Within HISS, Sr4Sb2N(100) surface [I4/mmm] (7.5 Å thick film) is found to have an electronic density of states near the Fermi level (within about 0.2 eV) of 0.546 states/eV per atom.
The V_Li^{0} defect in NbSc2LiN4 [Fmm2] (32-atom cell, chemical potentials of the pure elements) was studied in DFT-r2SCAN, where its defect formation energy equals 3.7 eV.